Simulation summary

IrV2Ti (Ama2), (110)-oriented surface, film 3.9 angstroms in thickness; r2SCAN+SOC (remark: doubtful: it includes the strain energy of another functional's geometry); E_surf 2.61 J/m²
YLa3O6 (P-6m2), neutral antisite Y on the La sublattice (site 2 of 3), 30-atom supercell; RS-DDH; computed largest Eg near the Fermi energy 4.016 eV; computed energy gap between occupied and unoccupied states 4.016 eV
Cu2YLaO4 (P-3m1); DFT-PBEsol; elastic stiffness coefficient c33 240.6 GPa; elastic stiffness coefficient c44 11.37 GPa; VRH Poisson's ratio 0.387
P2WO8 (P-3m1), sheet, 1 layer; r2SCAN+rVV10; computed Eg (direct) 1.984 eV